Computed values

| crystal | space group | case | functional | remark | result |
|---|---|---|---|---|---|
| In3AlAs4 | P-43m, no. 215 | P-on-In substitution (PIn), atomically ordered alloy | r²SCAN+rVV10 | - | dNN(P–As) at q = +1 2.44 Å; P displacement from the ideal lattice site, charge state +1 0.01 Å; dNN(P–As) at q = 0 2.53 Å; P displacement from the ideal lattice site, charge state 0 0.01 Å |
| GeAsSe | Pnna, no. 52 | P interstitial defect (P_{i}) | DD-RSH-CAM | the guest may have taken a host atom's site | dNN(P–As) at q = +3 2.37 Å; dNN(P–As) at q = +2 2.35 Å |